First-principles data

| crystal | system | theory | remark | result |
|---|---|---|---|---|
| Si(100)-(2×1), with one OH and one H on each dimer, and every OH on the same side of the row | band of the twist of CH2 bonded to C and N (the higher in wavenumber of 2 such; 2 modes per cell) at the reacting site after the step O-H* + Hf(NEtMe)4 → O-Hf(NEtMe)3* + HNEtMe, 1.2 nm² cell | r²SCAN+rVV10 | the product may have lower forms | intensity-weighted band centre (harmonic) 1341 cm-1 |
| (101) surface of α-cristobalite SiO2 with 4.9 Q³ silanols/nm² | band of the rock of CH3 bonded to N (the 2nd highest in wavenumber of 4 such; one mode per cell) at the reacting site after the step O-H* + SiMe2(NMe2)2 → O-SiMe2(NMe2)* + HNMe2, 1.6 nm² surface cell | rev-vdW-DF2 | such values missed their lab check in r2SCAN+rVV10; the product may have lower forms | harmonic vibrational frequency 1150 cm-1 |